Calculated properties

## CaGe4Ir4Y [P4/mmm]
DFT (r2SCAN) results
calculated bandgap: 0.00 eV

## Bi6NpO12 [R-3]
DFT (r2SCAN) results
calculated bandgap: 2.13 eV

## AgCl5RbY [C2/c]
hybrid DFT (HSE06) results
calculated bandgap: 4.88 eV

## F7Na3Np [Cm]
DFT (r2SCAN) results
calculated bandgap: 1.87 eV

## Ba3Si5 [Cmcm]
hybrid DFT (HSE06) results
calculated bandgap: 0.00 eV

## Ir3Si7 [Im-3m]
hybrid DFT (HSE06) results
calculated bandgap: 0.78 eV

## BaO8P2Pa [C2/c]
hybrid DFT (HSE06) results
calculated bandgap: 3.35 eV

## Ag2Cr3NiSe8 [R-3m]
hybrid DFT (HSE06) results
calculated bandgap: 0.00 eV

## K2LiAgSe2 [Ibam]
hybrid DFT (HSE06) results
calculated bandgap: 2.33 eV

## MnZrO3 [R-3]
r2SCAN+U results
calculated bandgap: 3.63 eV

## C15H14Br2O4 [P-1]
hybrid DFT (HSE06) results
calculated bandgap: 3.39 eV

## ordered Mg0.2Cd0.8O [I4/mmm]
hybrid DFT (HSE06) results
calculated bandgap: 1.17 eV

## Cs3Sc3NpSe8 [R-3m]
hybrid DFT (HSE06) results
calculated bandgap: 2.18 eV

## Na3PaTe6U2 [C2/m]
hybrid DFT (HSE06) results
calculated bandgap: 0.00 eV

## Ag2AlGaLa4 [R-3m]
DFT (r2SCAN) results
calculated bandgap: 0.00 eV

## CoSi2 [Cmce]
DFT (r2SCAN) results
calculated bandgap: 0.00 eV

## Ba6O2Sn [C2/m]
hybrid DFT (HSE06) results
calculated bandgap: 0.00 eV

## O6PtRhSr [P312]
hybrid DFT (HSE06) results
calculated bandgap: 0.57 eV

## Br6KSmSr [P-31c]
hybrid DFT (HSE06) results
remark: 4f levels left out
calculated bandgap: 5.50 eV

## GeSY [P4/nmm]
DFT (r2SCAN) results
calculated bandgap: 0.00 eV

## AgCrHfS4 [P2]
hybrid DFT (HSE06) results
calculated bandgap: 1.92 eV

## CaCuO6Se2 [C2/c]
r2SCAN+U results
calculated bandgap: 2.35 eV

## SrCe2Se2F4 [I4/mmm]
hybrid DFT (HSE06) results
calculated bandgap: 2.16 eV

## C16H12O5 [P-1]
hybrid DFT (HSE06) results
calculated bandgap: 2.37 eV